Simulation summary

DFT-LDA predicts that CdZn3S3Se (Cm) has a harmonic average of the effective mass of holes over crystal directions of 0.321 m_e.
r2SCAN+D3(BJ) predicts that W3S5Te (Cm) has a harmonic average of the effective mass of holes over crystal directions of 0.781 m_e.
r2SCAN+rVV10 gives VMnAl2 (F-43m) a harmonic average of the effective mass of holes over crystal directions of 0.510 m_e.
rev-vdW-DF2 predicts that Sn2ZrF8 (C2/m) has a harmonic average of the effective mass of holes over crystal directions of 1.144 m_e.
DFT-LDA gives a sheet of Al2Se5 (C2/m) (2 layers) a harmonic average of the effective mass of holes over crystal directions of 0.774 m_e.
r2SCAN+rVV10+SOC predicts that BeZn4S3Te2 (R3m) has a harmonic average of the effective mass of holes over crystal directions of 0.275 m_e.
r2SCAN meta-GGA gives HfZrSi4C6 (Cm) a harmonic average of the effective mass of holes over crystal directions of 0.861 m_e, a G_VRH of 76.60 GPa, an aggregate Young's modulus Y (VRH) of 202.8 GPa, an enthalpy of mixing ΔH_mix from the Imm2 end members ZrSi2C3 and HfSi2C3 of 0.580 meV per atom, a Voigt-Reuss-Hill Poisson ratio ν_VRH of 0.324 and a longitudinal sound speed in the polycrystalline material of 7.509 km/s.
r2SCAN meta-GGA gives Si3Ge2Sn (Cm) a harmonic average of the effective mass of holes over crystal directions of 0.147 m_e.
PBEsol+U gives BaLuAgS3 (Cmcm) a harmonic average of the effective mass of holes over crystal directions of 0.518 m_e.
r2SCAN meta-GGA gives Ga4AlP4As (I-4m2) a harmonic average of the effective mass of holes over crystal directions of 0.256 m_e.
r2SCAN+D3(BJ) predicts that Mg3SnSe4 (I-42m) has a harmonic average of the effective mass of holes over crystal directions of 0.736 m_e.
r2SCAN+D3(BJ)-ATM predicts that HfZrPt2GaBi (I-4) has a harmonic average of the effective mass of holes over crystal directions of 0.396 m_e and an enthalpy of mixing ΔH_mix from the I-42d end members Zr2Pt2GaBi and Hf2Pt2GaBi of -0.374 meV per atom.
r2SCAN+D3(BJ) gives In3GaTeSe3 (Pm) a harmonic average of the effective mass of holes over crystal directions of 0.235 m_e.
DFT-LDA gives WMoSeTe3 (Pmn2_1) a harmonic average of the effective mass of holes over crystal directions of 1.487 m_e.
DFT (PBEsol) gives InAl4P4As (Imm2) (remark: doubtful) a harmonic average of the effective mass of holes over crystal directions of 0.327 m_e.
DFT (PBEsol) predicts that Ru2Ge3 (P-4c2) has a harmonic average of the effective mass of holes over crystal directions of 0.264 m_e.
r2SCAN+rVV10 predicts that NbI3Br (C2/m) (remark: doubtful) has a harmonic average of the effective mass of holes over crystal directions of 0.730 m_e.
r2SCAN meta-GGA predicts that BaSrLi2Bi2Te6 (Pm) has a harmonic average of the effective mass of holes over crystal directions of 0.709 m_e and an enthalpy of mixing ΔH_mix from the P21/m end members BaLiBiTe3 and SrLiBiTe3 of 2.766 meV per atom.
rVV10 predicts that a sheet of WTe2 (P-6m2) (1 layer) has a harmonic average of the effective mass of holes over crystal directions of 0.422 m_e.
DFT (PBEsol) predicts that Mg2Cd2S3Te (R3m) has a harmonic average of the effective mass of holes over crystal directions of 0.403 m_e, a G_VRH of 15.62 GPa, an aggregate Young's modulus Y (VRH) of 42.58 GPa, an elastic stiffness constant C11 of 79.30 GPa and an elastic stiffness constant C12 of 40.62 GPa.
r2SCAN meta-GGA gives GaAlSTeSe (P1) a harmonic average of the effective mass of holes over crystal directions of 0.539 m_e, a G_VRH of 20.57 GPa, an aggregate Young's modulus Y (VRH) of 50.41 GPa, an enthalpy of mixing ΔH_mix from the Cc end members GaAlSSe2 and GaAlSTe2 of 10.15 meV per atom, a Voigt-Reuss-Hill Poisson ratio ν_VRH of 0.226 and a longitudinal sound speed in the polycrystalline material of 3.735 km/s.
r2SCAN meta-GGA gives Cs3Ag2Cl3I2 (I4/mmm) a harmonic average of the effective mass of holes over crystal directions of 0.603 m_e.
r2SCAN+D3(BJ)-ATM predicts that ZrP2O6F2 (P-3m1) (remark: doubtful) has a harmonic average of the effective mass of holes over crystal directions of 2.227 m_e.
HSE06 hybrid DFT predicts that yavapaiite-type BaHfP2O8 (remark: doubtful) has a harmonic average of the effective mass of holes over crystal directions of 2.584 m_e.